Crystal & Symmetry & Theory & E_form [eV per atom] \\
\hline
CdZnO₂ & No. 7 & r2SCAN & -1.3 \\
TlAg2F6 & P21/c & r2SCAN & -1.5 \\
CsPbScF₆ & No. 149 & r2SCAN & -3.4 \\
Fe₂Ni₅Ir₂ & No. 12 & r2SCAN & 0.0 \\
LaSc₅Zn₆ & No. 71 & r2SCAN & -0.3 \\
BiNiIn₂S₆ & No. 11 & r2SCAN+rVV10 & -0.5 \\
PbCd₂MnCl₈ & No. 10 & r2SCAN+U+rVV10 & -1.4 \\
LaPuBr₅ & No. 11 & r2SCAN+rVV10 & -2.1 \\
Ca₅Au₂Zn & No. 140 & r2SCAN & -0.5 \\
RbIn2SnBr5 & Cmc21 & r2SCAN+rVV10 & -1.0 \\
U₄RuPt & No. 1 & r2SCAN & -0.4 \\
RbSrSbS₄ & No. 11 & r2SCAN+rVV10 & -1.2 \\